Simulation summary

DFT-HSE06 gives the (110) surface of Au5Sn4 in I4/m (14.4 Å film) a theoretical band gap of 0.00 eV.

DFT-r2SCAN predicts that Cs2WOCl5 in I4mm, no. 107 has an energy of formation of -1.83 eV per atom.

DFT-r2SCAN gives LaTl2BiSe4 (lanthanum thallium bismuth selenide) in P2/m, no. 10 a mean electron mass of 0.21 electron masses.

DFT (LDA) gives SiGe in P4_122, no. 91 a volume of 20.6 Å³ per atom.

DFT-HSE06 predicts that VMoGe4 (vanadium molybdenum germanide) in Cmme, no. 67 has a density of states within about 0.4 eV of the Fermi level of 0.294 states/eV per atom, a shear modulus (Hill average) of 133.4 GPa, a Young's modulus (Hill average) of 318.0 GPa, a Poisson's ratio (Hill average) of 0.191, a longitudinal speed of sound in a polycrystal of 6.486 km/s and a transverse speed of sound in a polycrystal of 4.007 km/s.

DFT (LDA) predicts that the intermetallic Ru4Rh3 (0001) surface in P6_3/m, no. 176 (film 6.4 angstroms in thickness) has a work function of 5.26 eV.

DFT (LDA) gives a neutral native Tl interstitial (Tl_{i}) in intermetallic CsNaTlBi in R3m, no. 160 (32 atoms per supercell) (remark: doubtful) a net spin moment of the cell of 0.001 μB and a largest spin moment on one atom of 0.000 μB.

rMS-RPBEl gives a P dopant on a C site (P_{C}) (next to 4 Sn) in Sn2Si2CGe3 in Cmm2, no. 35 (25% P doping) a density of states within about 0.4 eV of the Fermi level of 0.100 states/eV per atom.

PET-OMAD-S (machine-learned potential) predicts that the neutral Ag vacancy (V_{Ag}) in MgLaAgSi2 (magnesium lanthanum silver silicide) in I-4m2, no. 119 (25-atom cell, μ_i = μ_i(pure element)) has a defect formation energy of 1.21 eV.

DFT-r2SCAN predicts that the neutral Sn vacancy (V_{Sn}) in intermetallic Mg2Au4Sn in C2/m, no. 12 (42-atom cell, μ_i = μ_i(pure element)) (remark: doubtful) has a defect formation energy of 0.15 eV.

DFT (LDA) gives a neutral Mg vacancy (site 2 of 3) in SrMg5 in P4/mmm (54-atom cell, Mg-rich) (remark: doubtful: it includes the strain energy of another functional's geometry) a defect formation energy of 0.71 eV.

DFT-PBEsol predicts that a S dopant on an O site (S_{O}) in Sr2Ti2AsSbOF2 in I4mm, no. 107 (site fraction 1/4) has a substitution energy of 3.42 eV.